Crystal  Space group  System  Functional  Remark  Result
BaSiGe  Amm2  -  SOGGA  -  V/N 25.4 Å³/atom
magnesium sesquicarbide  Pnnm  (1 0 0) surface plane, t_film = 15.8 Å  DFT (r2SCAN)  -  surface energy γ 1.53 J m⁻²
Ga₃NP₂  Imm2  (0 1 0) surface plane, t_film = 5.5 Å  DFT (LDA)  doubtful: it includes the strain energy of another functional's geometry  surface energy γ 1.19 J m⁻²
TiW2  I4/mmm  -  TASK  -  near-Fermi-level density of states (DOS, window half-width ≈ 0.2 eV) 0.908 states/eV per atom; average vF 4.566 10⁵ m/s
Ca₂GeS₄  Fddd  -  DFT-PBEsol  -  calculated minimum direct energy gap 1.932 eV
Sr5CaZn4  P4/mmm  (110) surface, 10.9 Å film  hybrid DFT (HSE06)  -  WF 2.71 eV
TiNbF₆  Fm3̄m  -  AK13  -  maximum atom-resolved spin moment 1.804 μB
In4GaAlSb6  P3m1  -  PET-MAD-S 1.6 (machine-learned potential)  -  elastic tensor component C44 20.20 GPa; Poisson's ratio (Voigt–Reuss–Hill average) 0.282; hardness (Vickers, empirical estimate) 3.446 GPa
La₆AsP₂Te₃  P1̄  neutral Te-site vacancy (site 1 of 2), 36-atom cell, chemical potentials of the pure elements  DFT-PBEsol  -  defect formation energy 3.95 eV
BaMgS2  Pnma  (100) surface, 10.7 Å film  EV93  -  calculated minimum direct energy gap 2.008 eV
NbAu₂  P6/mmm  Pb at the Au position, on 1 of 18 sublattice sites  hybrid DFT (HSE06)  doubtful  substitution energy E_sub 1.99 eV
La₅In₂As  I4/mcm  neutral La-site vacancy (14-fold site), 32-atom cell, chemical potentials of the pure elements  r2SCAN+SOC  doubtful: it includes the strain energy of another functional's geometry  defect formation energy 1.43 eV